Simulation summary

## clean Cu(100), ordered monolayer of the thiol C8H18S (R-SH → RS* + ½ H2, R = octyl), 2-molecule cell, 4.51 molecules/nm²
optB88-vdW on rev-vdW-DF2 geometries results
remark: not checked against measurements; noisy by about 0.05 eV
work function Φ of the uncoated substrate: 4.83 eV